Calculated properties

| formula | space group | system | theory | result |
|---|---|---|---|---|
| Pb2TiNbO6 | P4/mmm | Ru substituting for Ti, 1 in 4 | r²SCAN | density of states within about 0.4 eV of the Fermi level 0.161 states/eV per atom |
| W$_2$N | P6$_3$/mmc | - | r²SCAN | density of states within about 0.4 eV of the Fermi level 0.504 states/eV per atom |
| Ti$_5$Te$_4$ | I4/m | $\mathrm{Li_{Ti}}$ (7-fold site), on 1 of 15 sublattice sites | optPBE-vdW | density of states within about 0.4 eV of the Fermi level 0.977 states/eV per atom |
| LaYGa$_2$Al$_2$ | P$\bar{3}$m1 | $\mathrm{V_{Al}}$ (q = 0), 24-atom supercell | LDA | density of states within about 0.4 eV of the Fermi level 0.626 states/eV per atom |
| 4Hb-TaS$_2$ | - | - | HSE06+D3(BJ) | density of states within about 0.4 eV of the Fermi level 0.430 states/eV per atom |
| Y7Rh3 | P63mc | neutral Y vacancy (site 2 of 3), 40-atom cell | r²SCAN | density of states within about 0.4 eV of the Fermi level 0.919 states/eV per atom |
| TiTaMo$_2$Al$_8$ | Imm2 | - | PBEsol | density of states within about 0.4 eV of the Fermi level 0.623 states/eV per atom |
| ZrV4W | F-43m | neutral Zr-on-W antisite, 24-atom cell | HSE06 | density of states within about 0.4 eV of the Fermi level 0.995 states/eV per atom |
| AgCu$_2$AuSn$_2$ | C2/c | $\mathrm{Hg_{Ag}}$, on 1 of 6 sublattice sites | PBEsol | density of states within about 0.4 eV of the Fermi level 0.333 states/eV per atom |
| Ru$_5$Pt$_7$ | Cm | $\mathrm{Ni_{Pt}}$ (site 1 of 7), on 1 of 21 sublattice sites | HSE03 | density of states within about 0.4 eV of the Fermi level 0.813 states/eV per atom |
| Zr$_3$In$_2$Al | P4/mmm | $\mathrm{H_{i}}$ (q = 0), 24-atom supercell | TASK | density of states within about 0.4 eV of the Fermi level 0.503 states/eV per atom |
| Ta$_2$WMo$_2$S$_{10}$ | Cm | - | BEEF-vdW | density of states within about 0.4 eV of the Fermi level 0.349 states/eV per atom |
| Pd$_2$Ge | I4/mmm | - | LDA | density of states within about 0.4 eV of the Fermi level 0.365 states/eV per atom |
| La$_5$Pb$_3$Sb | P6$_3$/mcm | $\mathrm{Sn_{Pb}}$, x_Sn = 8.33% | r²SCAN | density of states within about 0.4 eV of the Fermi level 0.668 states/eV per atom |
| Rb$_2$KPdF$_6$ | I4/m | $\mathrm{V_{F}}$ (q = 0) (2-fold site), 30-atom supercell | optB88-vdW | density of states within about 0.4 eV of the Fermi level 0.268 states/eV per atom |
| Sc2HfN2 | R-3m | neutral Sc vacancy, 35-atom cell | r2SCAN+SOC | density of states within about 0.4 eV of the Fermi level 0.496 states/eV per atom |
| Zr2Ti2CrN5 | R3m | - | PBEsol | density of states within about 0.4 eV of the Fermi level 0.369 states/eV per atom; spin polarisation near the Fermi level -4.09 %; largest spin moment on one atom 1.907 μB |
| Ti5Ga2Sn | Fmmm | - | PBEsol | density of states within about 0.4 eV of the Fermi level 1.240 states/eV per atom |
| Ta$_3$Mo$_2$ | R$\bar{3}$m | - | HSE06 | density of states within about 0.4 eV of the Fermi level 0.628 states/eV per atom |
| Ca$_2$Pd$_2$Zn | C2/m | - | rev-vdW-DF2 | density of states within about 0.4 eV of the Fermi level 0.405 states/eV per atom |
| W$_2$MoGe$_2$Si$_4$ | Fmm2 | - | WC | density of states within about 0.4 eV of the Fermi level 0.170 states/eV per atom |
| HfTiMoSi6 | P2 | Zr substituting for Hf, 1 in 4 | rev-vdW-DF2 | density of states within about 0.4 eV of the Fermi level 0.291 states/eV per atom |
| HgBa$_2$CuO$_4$ | P4/mmm | $\mathrm{Hg_{Ba}}$ (q = 0), 32-atom supercell | PBEsol | density of states within about 0.4 eV of the Fermi level 0.120 states/eV per atom |
| ScNi$_2$Ge$_2$ | I4/mmm | $\mathrm{Hf_{Sc}}$, on 1 of 5 sublattice sites | r²SCAN | density of states within about 0.4 eV of the Fermi level 0.659 states/eV per atom |